Calculated properties

We ran r2SCAN + SOC on Mn2Co5GeB2 (space group P4/mbm) and found that its orbital moment of Mn for c-axis magnetisation is 0.013 μB and its Mn orbital moment for magnetization along the a axis is 0.014 μB.
We ran r2SCAN with HSE06 band edges on NiSi/β-Ga$_2$O$_3$(100) (remark: this method failed its lab check) and found that its Schottky barrier Φ$_n$ is 0.51 eV and its Schottky barrier Φ$_p$ is 3.67 eV.
When MnRhPtGa (space group I-4m2) is calculated with r2SCAN meta-GGA, the main component V$_{zz}$ of the EFG tensor at Pt is 15.9 ×10²¹ V/m² and the Pt quadrupolar asymmetry parameter η$_Q$ is 0.00.
We ran r2SCAN + SOC on GdScO$_3$ (space group R-3c) and found that its orbital moment of Gd for c-axis magnetisation is 0.014 μB and its Gd orbital moment for magnetization along the a axis is 0.015 μB.
When substitutional aluminum on the titanium site in Pb$_4$ZrTi$_3$O$_{12}$ (space group I4mm) (4b lattice site, (x, y, z) = (0, 0.5, 0.27), growth limit where this defect forms most easily) is calculated with r2SCAN with HSE06 band edges (remark: further charges may be stable), the E$_{form}$ (E$_F$ at midgap) is 0.20 eV.
When Ca2ThSi8O20 (space group I422) (at 300 K) is calculated with r2SCAN meta-GGA, the ω at 50% κ$_{ph}$ accumulation is 111 cm⁻¹.
When holes in Mg4CdSe5 (space group P3m1) is calculated with HSE06 + SOC, the S (300 K, doping 1e+18 cm⁻³) is 382 μV K⁻¹, the S (300 K, doping 1e+19 cm⁻³) is 189 μV K⁻¹, the S (300 K, doping 1e+20 cm⁻³) is 76 μV K⁻¹ and the S (300 K, doping 1e+21 cm⁻³) is 26 μV K⁻¹.
When CaY$_2$RhO$_6$ (space group P2$_1$/c) is calculated with r2SCAN meta-GGA, the A^U is 0.70.